{"compound": "CaGe2Sn3O6", "space_group": "Cm, No. 8", "method": "PBEsol", "avg. distance from Ca to its 4 NNs [Å]": 2.271, "avg. distance from Ge to its 4 NNs [Å]": 2.067}